Simulation summary

Calculations on a neutral Ge vacancy (site 2 of 2) in GeSi2N4 [Pm] (28-atom cell) with PBEsol+D3 yield a calculated widest DOS gap near the Fermi level EF of 2.771 eV and a calculated gap between the highest occupied and lowest unoccupied levels of 0.000 eV.